Computed values

## Zr₂IrZn₁₆ (R3m)
DFT-r2SCAN results
interband ε2 (3 eV): 21
interband ε2 (5 eV): 9.8

## SrPt₂In₄ (Pnma)
DFT-r2SCAN results
states at the Fermi level: 0.40 per eV per atom

## Rb₂AcReN₄ (Pmn2₁)
DFT-r2SCAN results
energy above hull: 13 meV/atom
cohesive energy: 4.66 eV/atom
density: 6.07 g/cm³
formation energy with spin-orbit coupling: -0.686 eV/atom

## Na2TbTmSe4 (P2/m)
r²SCAN+rVV10 results
distance to the next valence band: 0.00 eV